Compound & Symmetry & Theory & Ni-3d N(E_F) per eV per Ni atom & Mn-3d N(E_F) per eV per Mn atom & S-3p N(E_F) per eV per S atom \\
\hline
cubic NiMn5S8 & F-43m, No. 216 & DFT (r2SCAN) & 0.52 & 0.29 & 0.25 \\